First-principles data

r2SCAN+rVV10 run on MoSCl [F-43m] finished: total magnetic moment per atom = 0.00 μB per atom
r2SCAN meta-GGA run on V2O4H [Pm] finished: total magnetic moment per atom = 0.43 μB per atom
r2SCAN+rVV10 run on MgCl2O8 [P-1] finished: calculated minimum direct energy gap = 6.39 eV
r2SCAN meta-GGA run on Th3GeO4 [R-3m] finished: calculated density = 9.65 g/cm^3, energy of cohesion = 7.41 eV per atom
rev-vdW-DF2 run on ordered RbSn0.5Ge0.5F3 [Pm] finished: calculated density = 3.73 g/cm^3, E_compound − E_competing phases = 17 meV/atom
r2SCAN meta-GGA run on Ca9Rb2Se9 [I4/mmm] finished: formation energy from the elements = -2.04 eV per atom
r2SCAN meta-GGA run on Sn4Ru7Ti4 [P-43m] finished: total magnetic moment per atom = 0.00 μB per atom
r2SCAN+rVV10 run on CuGaGeTe4 [I-4] finished: calculated band gap Eg = 0.37 eV
r2SCAN meta-GGA run on PbRbF3 [R-3] finished: formation energy from the elements = -2.70 eV per atom
r2SCAN+rVV10 run on PdCsF5 [P1], spin-unpolarized finished: volume = 16.7 A^3/atom
r2SCAN meta-GGA run on GaSc2MnO6 [R3m] finished: formation energy from the elements = -2.93 eV per atom
r2SCAN meta-GGA run on SmSF [P4/nmm] (remark: 4f moments left out) finished: total magnetic moment per atom = 0.00 μB per atom